We ran RPBE//rev-vdW-DF2 on the reaction Mo(CO)6* → Mo(CO)5* + CO* on Mo(321) precovered with 10.8 O per nm² (1.67 nm² cell) (remark: the layer rearranges into a higher form than its reference, and a lower one may exist; any barrier to entering the layer is left out) and found that its energy of the transition state relative to the gas-phase reactant is 2.88 eV.
We ran r2SCAN+rVV10//rev-vdW-DF2 on the elementary step Ru(dmpd)2* → Ru(CH₃C(CH)CHC(CH₂)CH₃)(dmpd)* + H* on CO-precovered Ru(10-15) (5.9 CO/nm²) (1.69 nm² cell, dmpd: 2,4-dimethylpentadienyl) (remark: the same calculation in rev-vdW-DF2 missed its lab check on clean surfaces' barriers; any barrier to entering the layer is left out; the top lies below the separated reactants or products) and found that its energy of the transition state relative to the gas-phase reactant is -4.16 eV.
When the reaction Ni(tmeda)Cl2* → NiCl2* + tmeda* on Al/Ni-terminated NiAl(110) precovered with 11.0 H per nm² (1.64 nm² cell, tmeda: tetramethylethylenediamine) is calculated with RPBE//rev-vdW-DF2 (remark: any barrier to entering the layer is left out; only an estimate, as no saddle converged; may be bound too weakly, as this method favours another spin), the energy of the transition state relative to the gas-phase reactant is 0.45 eV.
When the reaction SiH3N(CH3)2* → N(CH3)2* + SiH3* on Si-terminated tetragonal MoSi2(112) precovered with 1.8 C6H6 per nm² (1.65 nm² cell) is calculated with RPBE//rev-vdW-DF2 (remark: the barrier may be too high, as the path starts above the reactants' lowest state; the surface itself rearranges; any barrier to entering the layer is left out), the energy of the transition state relative to the gas-phase reactant is 1.78 eV.
We ran optB88-vdW//rev-vdW-DF2 on the reaction Ni(EtCp)2* → Ni(EtCp)* + (EtCp)* on Ni/Si-terminated NiSi(111) precovered with 3.9 I per nm² (slab cell with a surface area of 1.54 nm²) (remark: the same calculation in rev-vdW-DF2 missed its lab check on clean surfaces' barriers; the barrier may be too high, as the path starts above the reactants' lowest state; any barrier to entering the layer is left out) and found that its energy of the transition state relative to the gas-phase reactant is -0.54 eV.
We ran RPBE//rev-vdW-DF2 on the reaction Si2Cl6* → SiCl2SiCl3* + Cl* on Si-terminated CoSi2(111) precovered with 3.6 CO per nm² (1.12 nm² cell) and found that its energy of the transition state relative to the gas-phase reactant is 2.07 eV and its energy of the transition state less that on the clean surface, both relative to the gas is 0.37 eV.
We ran rev-vdW-DF2 on the reaction Ir(C2H4)2(acac)* → Ir(CH3C(O)CC(CH3)O)(C2H4)2* + H* on Ir(111) precovered with 2.5 acac per nm² (1.61 nm² cell, acac: acetylacetonate) (remark: this method missed its lab check on clean surfaces' barriers; the barrier may be far too high, as the path may not begin at the reactant's lowest pose; any barrier to entering the layer is left out) and found that its energy of the transition state relative to the gas-phase reactant is 0.30 eV.
We ran rev-vdW-DF2 on the reaction AlH(CH3)2* → AlH(CH3)* + CH3* on Al-terminated RuAl(100) precovered with 11.2 CO per nm² (1.07 nm² cell) (remark: this method missed its lab check on clean surfaces' barriers; the layer rearranges into a higher form than its reference, and a lower one may exist; the barrier may be too low, as DFT didn't follow the whole path) and found that its energy of the transition state relative to the gas-phase reactant is 1.67 eV.